First-principles data

clean (10-10) surface of wurtzite ZnO, surface O atom (bonded to 2 Zn, and to Mo of the adsorbate; 0.1 Å above the adsorbate-free surface's top heavy atom; one of 2 alike) beside reacted MoO2Cl2 (split into ClMoO2 (on O and Zn) and Cl (on Zn)), coverage 0.75 × 10¹⁴ cm⁻² | r²SCAN+rVV10 (remark: other products may be lower) | shortest bond length O-Zn 1.98 Å | longest bond length O-Zn 1.99 Å | bond length O-Mo (to the adsorbate) 1.94 Å